Computed values

BSi2P [I-42d] was studied in DFT-LDA, where its CBM effective mass equals 0.31 mₑ.

Within optB88-vdW, AlNbO₄ (aluminum orthoniobate) [F4̄3m] is found to have a CBM effective mass of 2.29 mₑ.

Within GAM, CaTa₂O₆ (calcium metatantalate) [P4/mmm] (remark: doubtful) is found to have a CBM effective mass of 0.45 mₑ.

Pb₄Sn₂SeSTe₄ [Cm] was studied in vdW-DF-cx (remark: doubtful: the gap is so narrow that the bands may be inverted), where its CBM effective mass equals 0.11 mₑ.

Within DFT-LDA, InGa₃Al₃P₇ [R3m] (remark: doubtful) is found to have a CBM effective mass of 0.12 mₑ.

ZnZrO₃ (zinc zirconate) [Pnma] was studied in DFT (r2SCAN), where its CBM effective mass equals 0.44 mₑ.

Within DFT (r2SCAN), CsKNa₂S₂ [P4mm] is found to have a CBM effective mass of 0.32 mₑ.

Within TASK, Cu₂SiTe₃ [Cmc2₁] is found to have a CBM effective mass of 0.39 mₑ.

Cs₂RbKS₂ [P4̄m2] was studied in SCAN+rVV10, where its CBM effective mass equals 0.36 mₑ.

Ca₂InO₃Cl [P4/nmm] was studied in DFT (PBEsol), where its CBM effective mass equals 0.39 mₑ.

K₃SH [Pm3̄m] was studied in hybrid DFT (HSE06), where its CBM effective mass equals 0.50 mₑ.

Within HSE06+D3(BJ), Sc₃VO₄Cl₄ [Fmm2] (remark: doubtful) is found to have a CBM effective mass of 4.32 mₑ.